| Formula | System | Theory | Remark | Bonded F–Hf distance [Å] |
|---|---|---|---|---|
| fluorinated m-HfO2(-111) at a coverage of 18.3 F atoms nm⁻² | surface F atom (bonded to Hf; 0.5 Å below the adsorbate-free surface's top heavy atom) beside intact adsorbed XeF2, coverage 0.76 per nm² | r2SCAN+rVV10 | the surface is metastable, as it has a lower form; a bond of the surface opens | 1.91 |